Calculated properties

When CaCrP2O7 in P-1 is calculated with r²SCAN+U, the B/G is 1.80, the compressional wave velocity is 6.36 km s⁻¹, the transverse sound velocity is 3.59 km s⁻¹, the Debye velocity is 4.00 km s⁻¹, the Debye temperature θD is 518 K and the κph,min is 1.4 W/(m·K).